Formula & System & Method & Kinetic energy of the H along the normal (at 2.13 fs) [eV] & Kinetic energy of the H along the normal (at 4.93 fs) [eV] & Kinetic energy of the H along the normal (at 9.13 fs) [eV] & Kinetic energy of the H along the normal (at 15.16 fs) [eV] \\
\hline
H/Si(100)-(2×1) (1 H per dimer atom) + HF (0.8 nm⁻²) & recoil ejection of H from the surface, H coordinated to 1 Si of the surface and sitting 0.01 Å below the top atom, one run after a 3.705 eV kick straight out along the normal, lateral cell area 1.18 nm², 0 K & r²SCAN molecular dynamics & 2.61 & 1.19 & 0.52 & 0.25 \\